At the r²SCAN level, Ta2OsC (P63/mmc) shows a net spin moment of 0.00 μB/atom.

At the r2SCAN+U level, orthorhombic B2 Mg1 O6 V2 (Pnnm) shows a net spin moment of 0.00 μB/atom.

According to r2SCAN+U, tetragonal B2 Ba1 Cu2 O6 (I-42m) has a net spin moment of 0.00 μB/atom.

At the r2SCAN+rVV10 level, Sn3Bi2 (R-3m) shows a net spin moment of 0.00 μB/atom.

According to r²SCAN, Ba4Be4Si19 (P-43n) has a net spin moment of 0.00 μB/atom.

According to r2SCAN+U, orthorhombic Au1 O6 V3 (Pmn21) (remark: the magnetic order is undecided) has a net spin moment of 0.31 μB/atom.

According to r2SCAN+rVV10, orthorhombic Cd2 O5 Sc2 (Pbam) has a net spin moment of 0.00 μB/atom.

According to r²SCAN, BaSrIn2Se5 (Cc) has a net spin moment of 0.00 μB/atom.

At the r²SCAN level, tetragonal Cr1 Fe1 Ni2 (I4/mmm) (remark: the magnetic order is undecided) shows a net spin moment of 0.00 μB/atom.

At the r2SCAN+rVV10 level, tetragonal Ge1 O7 Sb2 (P42/m) shows a net spin moment of 0.00 μB/atom.

At the r2SCAN+rVV10 level, monoclinic Hf1 Ni1 Se4 (P2/m) (remark: the magnetic order is undecided) shows a net spin moment of 0.03 μB/atom.

According to r²SCAN, CrGa4Ge (C2) has a net spin moment of 0.00 μB/atom.

At the r2SCAN+rVV10 level, tetragonal Fe1 Li1 Mn2 Te4 (I-42m) shows a net spin moment of 0.62 μB/atom.

At the r²SCAN level, triclinic In2 O3 W1 (P1) shows a net spin moment of 0.00 μB/atom.

According to r²SCAN, NiPt2Cd (P4/mmm) (remark: the magnetic order is undecided) has a net spin moment of 0.29 μB/atom.

At the r2SCAN+U level, Sr3LaMo3O12 (P-1) shows a net spin moment of 0.00 μB/atom.